crystal & space group & method & E_f [eV atom⁻¹] \\
\hline
AlMoIrRh & Pmmm & r2SCAN meta-GGA & -0.31 \\